| Crystal | Space group | Case | Functional | Remark | Result |
|---|---|---|---|---|---|
| monoclinic ZrO2 | - | point defect Ir(Zr), spin magnetic moments of 1 and 0 μB in charge states 0 and -1, respectively | HSE | the host also self-traps holes; such barriers missed their lab check, and real ones can be far lower | hole capture barrier from Marcus theory (initial charge state -1) 0.97 eV |
| gaseous SnF4(NHMe2) | - | name: (dimethylamine)tetrafluorotin | binary-encounter-Bethe (BEB) theory on G0W0 levels//ωB97X-D3(BJ) | this method missed its lab check | maximum total electron ionization cross section σ_max 15.4 Å² |
| gas-phase dissociative ionization e⁻ + ZnMe(iBu) → Zn(iBu)⁺ + CH3 + 2 e⁻ | - | - | CCSD(T)//ωB97X-D3(BJ) | not checked against measurements | thermodynamic threshold energy at 0 K 9.89 eV |
| diamond-cubic Ge | - | point defect Cr(Ge), at the measured lattice, charge -1, spin 3/2, about C3v symmetry, nucleus: Ge with 3 Ge at 2.42 to 2.46 Å and 1 Cr at 2.46 Å, 2.46 Å from the atom with the most spin, mean of 3 alike | HSE | may be spin-contaminated; sensitive to the k-mesh | Voronoi spin population of the atom -0.131 electrons; s-orbital spin population in the atom's PAW sphere -0.028 electrons; Np↑ − Np↓ in the atom's PAW sphere -0.094 electrons; Nd↑ − Nd↓ in the atom's PAW sphere 0.011 electrons |
| insertion reaction AlF3 + GeH2 → Al(GeH2F)F2 in the gas phase | - | - | ωB97M-V//ωB97X-D3(BJ) | a species has a lower isomer | ΔH_rxn at 298 K -57.7 kJ/mol; Gibbs free energy of reaction at 100 °C and 1 bar -11.7 kJ/mol; Gibbs free energy of reaction at 200 °C and 1 bar 1.2 kJ/mol; Gibbs free energy of reaction at 300 °C and 1 bar 14.1 kJ/mol; Gibbs free energy of reaction at 400 °C and 1 bar 26.9 kJ/mol |
| β-Ga2O3 | - | (Fe(Ga) + Mg(Ga)) complex, charge 0, spin 2, on the Ga site with 6 O at a mean 2.00 Å and the Ga site with 6 O at a mean 2.00 Å, about C1 symmetry, nucleus: Ga with 4 O at 1.82 to 1.88 Å, 3.33 Å from the atom with the most spin | DD-PBE0 on HSE06 geometries | the isotropic part lacks core polarization | ⁶⁹Ga isotropic hyperfine coupling 10.2 MHz; b(⁶⁹Ga) (axial hf term, A∥ = a + 2b) 0.98 MHz |
| aqueous conversion of [Cd(C6H6O7)(H2O)3] (distorted octahedral, singlet, ligand bound by 1 alcohol OH and 2 carboxyl O, protonated at carboxyl O and coordinated alcohol O) to [Cd(C6H6O7)(H2O)4] (octahedral, singlet, ligand bound by 2 carboxyl O, protonated at alcohol O and carboxyl O) | - | balanced by liquid water; ligand, in any protonation state: citrate | PBE0-D3(BJ)/SMD//B3LYP-D4 with no outer waters | not checked against measurements | standard Gibbs free energy change at 25 °C 18.5 kJ/mol |
| lone V ad-atom on Rh(110) | - | - | RPBE | the same calculation in r2SCAN+rVV10 missed its lab check on barriers; the adatom is metastable, as it's lower once it enters or rearranges the surface; functionals disagree on its spin | surface migration energy by the hopping mechanism, easiest direction 0.118 eV; activation energy for adatom hopping in the second easiest direction 1.199 eV; Ea for exchange with a surface atom 0.152 eV |
| adsorbate-free W(110) | - | band of the bend of CH bonded to two C and W (mixed with the C-C stretch of CH bonded to two C and W; bend of CH bonded to two C and two W; the 3rd highest in wavenumber of 7 such; one mode per cell) at the reacting site after the step aniline → NHPh* + H* (aniline dissociates at a bond to H), computational cell 1.1 nm² in area | GGA-PBEsol | such values missed their lab check in r2SCAN+rVV10; the product may have lower forms | wave number (harmonic) 1037 cm-1 |
| bare Ru(0001) | - | band of the bend of CH bonded to two C and N (mixed with the rock of CH3 bonded to C; the lower in wavenumber of 2 such; 2 modes per cell) at the reacting site after the step SiH3(NiPr2) → SiH3* + NiPr2*, 1.0 nm² cell | r²SCAN+rVV10 | such values missed their lab check in r2SCAN+rVV10; the product may have lower forms | harmonic wavenumber of the lowest mode in the band 1249 cm-1; maximum harmonic wavenumber among the band's modes 1255 cm-1 |
| Ti | P63/mmc | Ge on Ti's site at the top of the slip by 1/3[-12-10] on (10-10) | r²SCAN | this method probably overstates the magnetism | magnetic moment of the germanium atom on the lattice site closest to the fault 0.01 μB; μ(Ge) far from the fault 0.00 μB |
| gaseous CHClBr2 | - | name: dibromochloromethane | binary-encounter-Bethe (BEB) theory on G0W0 levels//ωB97X-D3(BJ) | this method missed its lab check | maximum total electron ionization cross section σ_max 14.0 Å² |
| slab model of the orthorhombic Pca21 Hf0.5Zr0.5O2 (010) surface (free-standing, 6 cation layers) | - | polar axis c, Hf and Zr in alternate planes, 2×1 cell, bare, doped with 2 La for Hf and 1 O vacancy per 53 Å² cell, dopants in the outermost cation layer | LDA on r²SCAN+rVV10 geometries | the same calculation in r2SCAN+rVV10 missed its lab check; includes a lasting rearrangement of the host; the doped film is only metastable with the dopants in the middle | dopant segregation energy (mid-film reference, negative when segregation is favored) -0.551 eV per La |
| the gas-phase ion-pair formation e⁻ + Zr(NH2)(NMe2) → Zr(NH2)⁻ + NMe2⁺ (rearranged) + e⁻ | - | - | B2GP-PLYP-D3(BJ)//ωB97X-D3(BJ) | not checked against measurements; a ground state's spin is unsure; spin-contaminated | thermodynamic threshold energy at 0 K 9.20 eV |
| stibnite Sb2S3 | - | point defect Al(i) | HSE | a lower state may be missing; this method missed its lab check | (+1/+3) charge transition level above the VBM 1.01 eV; (+1/+3) charge transition level below the CBM 0.83 eV |
| wurtzite GaN | P63mc | S on N's site next to a vacancy of N, charge +1, spin 1/2, about C1 symmetry, nucleus: Ga with 3 N at 1.95 to 1.96 Å and 1 Ga at 2.62 Å, 3.27 Å from the atom with the most spin | PBEsol on HSE06 geometries | - | ⁶⁹Ga quadrupole coupling constant 31.0 MHz; Voronoi spin population of the atom 0.091 electrons |